With rev-vdW-DF2, we obtain for NbW2MoSe8 (No. 25) (uniaxial strain ε = -1% along [001]) (remark: doubtful: the average over energy may be far from the value at the Fermi level itself, and can even change the other way) a DOS near EF (about ±0.4 eV) of 0.271 states/eV per atom.
With GGA-PBE, we obtain for BaHfIr6Si4 (No. 191) (remark: doubtful) a DOS near EF (about ±0.4 eV) of 0.355 states/eV per atom.
Calculations on Hf3Co4Ni2Si6 (No. 22) (+1% biaxial strain parallel to (001)) with revTPSS yield a DOS near EF (about ±0.4 eV) of 0.615 states/eV per atom.
With GGA-PBE, we obtain for W5MoN6 (No. 25) ([010], [001] shear strain component = +1.5%) a DOS near EF (about ±0.4 eV) of 0.491 states/eV per atom, an energy difference ΔE with respect to the unstrained lattice of 0.567 meV per atom and a shear stress τ of 1.214 GPa.
Calculations on Co6TiSiGe5 (P6mm) with GGA-PBEsol yield a DOS near EF (about ±0.4 eV) of 0.753 states/eV per atom, a spin polarization ratio near the Fermi energy of -0.55 % and a maximum spin magnetic moment on a single atom of 0.161 Bohr magnetons.
Calculations on Mn2FePtNi12 (No. 47) with PW91 yield a DOS near EF (about ±0.4 eV) of 1.112 states/eV per atom, a spin polarization ratio near the Fermi energy of -25.61 % and a maximum spin magnetic moment on a single atom of 3.160 Bohr magnetons.
Calculations on LaMn4Al8 (No. 139) (-2.25% biaxial strain parallel to (001)) with DFT-LDA yield a DOS near EF (about ±0.4 eV) of 0.650 states/eV per atom, a spin polarization ratio near the Fermi energy of -25.13 % and a maximum spin magnetic moment on a single atom of 2.356 Bohr magnetons.
Calculations on MoNb6N7 (No. 166) with GGA-PBEsol yield a DOS near EF (about ±0.4 eV) of 0.512 states/eV per atom.
With GGA-PBEsol, we obtain for cubic MnTi2O4 (uniaxial strain ε = +3% along [001]) a DOS near EF (about ±0.4 eV) of 0.519 states/eV per atom, a spin polarization ratio near the Fermi energy of -35.21 %, a maximum spin magnetic moment on a single atom of 4.087 Bohr magnetons, an energy difference ΔE with respect to the unstrained lattice of 3.109 meV per atom and a uniaxial stress (+ tensile, − compressive) of 3.385 GPa.
Calculations on Mn2PCl (P4mm) (on the lattice of Mn2AsCl) with TPSS (remark: doubtful) yield a DOS near EF (about ±0.4 eV) of 0.260 states/eV per atom.
Calculations on Co3NiSi8 (No. 12) ((001) in-plane biaxial strain of +1%, no out-of-plane cell relaxation) with GGA-PBEsol yield a DOS near EF (about ±0.4 eV) of 0.274 states/eV per atom, an energy difference ΔE with respect to the unstrained lattice of 3.238 meV per atom and a direction-averaged in-plane stress σip (positive for tension) of 4.093 GPa.
Calculations on WMn3Co4P4 (Pm) (+2.25% biaxial strain in the (100) plane, other dimensions held) with GGA-PBEsol yield a DOS near EF (about ±0.4 eV) of 0.596 states/eV per atom, a spin polarization ratio near the Fermi energy of -11.48 % and a maximum spin magnetic moment on a single atom of 3.125 Bohr magnetons.
Calculations on ZrVSi4 (P2) with PBEsol+SOC yield a DOS near EF (about ±0.4 eV) of 0.361 states/eV per atom.
Calculations on Mn2InSb (No. 187) with GGA-PBE yield a DOS near EF (about ±0.4 eV) of 0.707 states/eV per atom, a spin polarization ratio near the Fermi energy of -16.61 % and a maximum spin magnetic moment on a single atom of 2.364 Bohr magnetons.
With vdW-DF, we obtain for Nb2CN (R-3m) a DOS near EF (about ±0.4 eV) of 0.321 states/eV per atom.
Calculations on MgHgSe10 (No. 12) with GGA-PBE yield a DOS near EF (about ±0.4 eV) of 0.236 states/eV per atom.